Computed values

1. CrPd5Cu2 in I4/mmm, lattice fixed to that of CrNi5Cu2: MACE-MPA-0 (machine-learned potential) bulk modulus B 499 GPa
2. TaCo5Al4 in P4/mmm, P = 12 GPa: OFR2 DOS near E_F (about ±0.2 eV) 0.345 states/eV per atom
3. Nb4Ta3Mo2 in P-3m1, P = 2 GPa: HSE06 (remark: doubtful) DOS near E_F (about ±0.2 eV) 0.852 states/eV per atom
4. TiVSn2S8 in P-3m1, -3.6% biaxial strain in (0001), no Poisson relaxation: r2SCAN+D3(BJ) DOS near E_F (about ±0.4 eV) 0.222 states/eV per atom, spin polarisation near the Fermi level 67.08 %, largest local spin magnetic moment μ_spin 1.233 μ_B
5. C5H8Se3 in C2/c, on the lattice of C5H8Te3: LDA hole conductivity effective mass (directional harmonic mean) 3.314 mₑ
6. Ga5Al3As8 in R3m, R3m order with 25% unlike pairs: WC (remark: doubtful: it includes the strain energy of another functional's geometry) relative energy vs. the R3m ordering with 38% heteroatomic pairs 0.010 meV atom⁻¹
7. CaPt2GeSi in P4/nmm: HSE06 DOS near E_F (about ±0.2 eV) 0.347 states/eV per atom
8. In5AlP4Sb2 in Cm, under uniaxial strain of -0.5% in the [010] direction: r2SCAN a 22.26 Å, lattice parameter b 4.264 Å, length of lattice vector c 7.417 Å, density 4.839 g cm⁻³, mean nearest-neighbor separation 2.544 Å, smallest first-neighbour distance of antimony 2.633 Å
9. In4N3P in Cm, +0.8% biaxial strain in the (001) plane: r2SCAN a 12.11 Å, lattice parameter b 7.446 Å, length of lattice vector c 8.786 Å, density 6.140 g cm⁻³, mean nearest-neighbor separation 2.225 Å, smallest first-neighbour distance of phosphorus 2.444 Å
10. W2CoNiSi2 in R-3m, lattice fixed to that of Ta2CoNiSi2: r2SCAN DOS near E_F (about ±0.2 eV) 0.974 states/eV per atom
11. C6H6BFO2 in P21/c, +2% biaxial strain in the (010) plane, other dimensions held: RS-DDH theoretical direct gap E_g,dir 6.712 eV
12. Mg7MnO8 in P4/mmm, under uniaxial strain of +1% in the [110] direction: MACE-MPA-0+D3(BJ) (machine-learned potential) strain energy per atom 0.781 meV atom⁻¹, longitudinal stress in uniaxial tension (+) or compression (−) 2.566 GPa